We ran r²SCAN+U on Yb2CuOsO6 (C2/m) and found that its states at Fermi level with spin-orbit coupling is 1.17 per eV per atom.
We ran r²SCAN on Ca3NiPd2Pt6 (R-3m) and found that its states at Fermi level with spin-orbit coupling is 0.54 per eV per atom.
We ran r²SCAN on Au2Be (I4/mmm) and found that its states at Fermi level with spin-orbit coupling is 0.24 per eV per atom.
When Ba6Pd3Au (P21/m) is calculated with r²SCAN, the states at Fermi level with spin-orbit coupling is 0.64 per eV per atom.
We ran r²SCAN+rVV10 on Y6VBi2 (P-62m) and found that its states at Fermi level with spin-orbit coupling is 0.54 per eV per atom.
We ran r²SCAN on Pt2PdSn (P4/mmm) and found that its states at Fermi level with spin-orbit coupling is 0.23 per eV per atom.
We ran r²SCAN+rVV10 on La4BiAs2Se (P2/m) and found that its states at Fermi level with spin-orbit coupling is 0.31 per eV per atom.
When Sc4RhSb (P2_1/m) is calculated with r²SCAN, the states at Fermi level with spin-orbit coupling is 0.72 per eV per atom.
We ran r²SCAN on Hf5Ti2In5 (C2/m) and found that its states at Fermi level with spin-orbit coupling is 0.49 per eV per atom.
When FeIrO5 (P-1) is calculated with r²SCAN+U, the states at Fermi level with spin-orbit coupling is 0.33 per eV per atom.
We ran r²SCAN on CaAg2Sn2 (C2/m) and found that its states at Fermi level with spin-orbit coupling is 0.34 per eV per atom.
When Mg8Cu2Au (C2/m) is calculated with r²SCAN, the states at Fermi level with spin-orbit coupling is 0.32 per eV per atom.